DFT results

We ran TM on CoFeMn (Pnma) ([010] axis strained by +2%, remaining dimensions unchanged) and found that its near-Fermi-level density of states (DOS, window half-width ≈ 0.4 eV) is 1.302 states/eV per atom.
When Ag3Ga2Ni3 (Pmmm) is calculated with MACE-MPA-0 (machine-learned potential), the heat of formation is -0.03 eV atom⁻¹.
When C4H12AgN2O6 (C2/c) is calculated with rVV10, the mean Ag-site bond distance (CN = 4) is 2.271 Å.
When ordered Ge0.125Si0.875 (R-3m) (biaxially strained by +2.4% in the (0001) plane) is calculated with r²SCAN, the mean atomic volume is 22.4 Å^3/atom.
When zincblende strontium oxide (F-43m) is calculated with MACE-MPA-0 (machine-learned potential), the heat of formation is -2.72 eV atom⁻¹. In the lab, SrO (Fm-3m) shows a formation enthalpy of -590.4 kJ/mol (298 K).
We ran MS2 on GaH6Li3 (C2/m) and found that its electron effective mass is 0.48 m₀.
We ran OFR2 on ScAgGa (P-6m2) and found that its spectral reflectance at 589 nm is 51.99 %, its refractive index n (λ = 589 nm) is 2.165, its optical constant k at λ = 589 nm is 2.832, its refractive index n (λ = 193 nm) is 1.200 and its optical constant k at λ = 193 nm is 2.158.
We ran TPSSh on C22H17N (C2) and found that its computed band gap Eg is 3.56 eV.
When MgPb3Sn2Se6 (P3m1) is calculated with LDA (remark: doubtful: it includes the strain energy of another functional's geometry), the heat of formation is -0.58 eV atom⁻¹.
When MgZrTe2 (P63/mmc) (at 2 GPa) is calculated with HSE06, the mean atomic volume is 24.2 Å^3/atom.
When Ti8FeCo3In4 (P1) (at 4 GPa) is calculated with PET-OMAD-S (machine-learned potential), the mean atomic volume is 15.7 Å^3/atom.
We ran r2SCAN+rVV10 on Mo4S5Se2Te (Cm) and found that its mean Mo-site bond distance (CN = 6) is 2.504 Å.
We ran EV93 on BaCa3Se4 (I4/mmm) and found that its computed band gap Eg is 2.42 eV.
We ran LDA+U on lead iron tantalate (P4/mmm) (remark: not the ground state) and found that its net spin moment is 0.50 Bohr magnetons per atom.
When Sr2CaBN3 (P4/mmm) is calculated with HSE06 (remark: doubtful: it includes the strain energy of another functional's geometry), the heat of formation is -0.99 eV atom⁻¹.
When Zr2FeAs2 (P63/mmc) is calculated with HSE06, the computed band gap Eg is 0.00 eV.
We ran LDA on MgPb3S4 (C2/m) (biaxially strained by -1% in the (001) plane) and found that its electron effective mass is 0.24 m₀.
When CaLaMn4As4 (P4/mmm) is calculated with r²SCAN, the calculated density is 5.767 g/cm³, the average distance from each atom to its closest neighbor is 2.678 Å, the a-axis length is 4.045 Å, the c-axis lattice parameter is 12.29 Å and the mean Mn-site bond distance (CN = 4) is 2.538 Å.
We ran rMS-RPBEl on Ge2MoNb2 (P4/mbm) and found that its near-Fermi-level density of states (DOS, window half-width ≈ 0.2 eV) is 0.608 states/eV per atom.
We ran PET-MAD-S 1.6+D3(BJ) (machine-learned potential) on AgAlP2SeS5 (P1) and found that its G_VRH is 18.58 GPa, its VRH Young's modulus is 47.18 GPa and its Poisson's ratio (Voigt–Reuss–Hill average) is 0.270.
When Be2CuScTe4 (I-42m) (at the lattice parameters of Be2CuGaTe4) is calculated with PBEsol, the electron effective mass is 0.42 m₀.
We ran r²SCAN on CaI6RbSb (P312) and found that its G_VRH is 3.79 GPa, its VRH Young's modulus is 10.03 GPa, its single-crystal elastic constant C11 is 20.55 GPa, its single-crystal elastic constant C12 is 11.05 GPa and its single-crystal elastic constant C13 is 7.17 GPa.
We ran BEEF-vdW on Al2CuGeO5 (P3m1) (remark: doubtful: the cells may be in different spin or electronic states, so their differences needn't come from the stated change) and found that its near-Fermi-level density of states (DOS, window half-width ≈ 0.2 eV) is 0.411 states/eV per atom.
When Al8Au (I4/mmm) is calculated with PBEsol, the near-Fermi-level density of states (DOS, window half-width ≈ 0.2 eV) is 0.336 states/eV per atom.